| Formula | Symmetry | System | experiment | Method | Remark | Result |
|---|---|---|---|---|---|---|
| Mg10Al3In | Cm | - | - | r2SCAN | doubtful: it includes the strain energy of another functional's geometry | mixing enthalpy with respect to C2/m Mg$_5$In$_2$ and C2/m Mg$_5$Al$_2$ 0.156 meV/atom |
| yttrium monoaluminate | R$\bar{3}$c | (11$\bar{2}$0) surface plane, 8.0-Å-thick slab | - | r2SCAN | - | mean nearest-neighbour distance 1.927 Å; film thickness (nucleus to nucleus) 7.146 Å; minimum interatomic distance 1.815 Å |
| LiPd$_2$Sn | Fm$\bar{3}$m | (110) surface plane, 6.7-Å-thick slab | - | RPBE | doubtful | N(E) within ~0.2 eV of E$_F$ 0.497 states/eV per atom |
| rhombohedral moly disulfide | - | two-dimensional structure, 4L | MoS2 (P63/mmc): electron affinity = 4 eV | LDA | doubtful | CBM depth below vacuum 4.31 eV |
| RbNaHI | P4mm | (110) surface, 12.3 Å film | - | rSCAN | doubtful: it includes the strain energy of another functional's geometry | surface energy γ 0.09 J/m² |
| Mg$_2$Ag | - | (001)-oriented film, thickness ~10 Å, Cd replacing the outermost Mg atoms | - | PBEsol | - | mean nearest-neighbour distance 2.831 Å; separation of the outermost nuclei along the surface normal 8.422 Å; substituent–host nearest-neighbor distance in the film 2.831 Å |
| tetragonal platinous sulfide | - | (101) surface plane, 9.2-Å-thick slab | - | PBEsol | doubtful: it includes the strain energy of another functional's geometry | surface energy γ 0.98 J/m² |
| Mo | Im-3m | Ni substituting for Mo, 1 in 32 | - | PBE | - | lattice parameter a 3.153 Å; mean dopant–neighbour distance over the 8 closest atoms 2.744 Å; volume change per atom -0.792 % |
| AlBNSb | R3m | Si$_{Al}$ defect, substitution level 1/7 | - | PBEsol | - | lattice parameter a 3.399 Å; cell parameter along the c axis 17.25 Å; mean dopant–neighbour distance over the 3 closest atoms 1.884 Å; volume change per atom -0.181 % |
| CoCuAl$_2$ | Pmn2$_1$ | (100) surface plane, 8.3-Å-thick slab | - | PBEsol | - | N(E) within ~0.2 eV of E$_F$ 0.380 states/eV per atom |
| Janus SnSSe | P3m1 | sheet, 3 layers | - | PBE+D3 | doubtful | CBM depth below vacuum 5.80 eV |
| La$_2$H$_5$ | I4$_1$/amd | F$_{H}$ defect (14-fold site), F doping level: 10% | - | PBEsol | - | N(E) within ~0.4 eV of E$_F$ 0.174 states/eV per atom |
| B6P | R-3m | neutral P vacancy, 28-atom cell | - | HSE06@PBE | - | calculated HOMO-LUMO energy gap ΔE$_{HL}$ 0.626 eV; net spin magnetisation per cell 1.001 μ_B; highest spin moment of any atom 0.239 μ_B |
| Sn$_2$GeSeTe$_2$ | P3m1 | (11$\bar{2}$0) surface plane, 8.7-Å-thick slab | - | PBEsol | - | surface energy γ 0.32 J/m² |
| Hf$_2$ZrS$_4$Se$_2$ | C2/m | two-dimensional structure, 1 layer thick | - | PBE+D3(BJ) | - | CBM depth below vacuum 5.12 eV |
| LaSH | P4/nmm | (100) surface plane, 4.1-Å-thick slab | - | r2SCAN | - | CBM depth below vacuum 2.71 eV |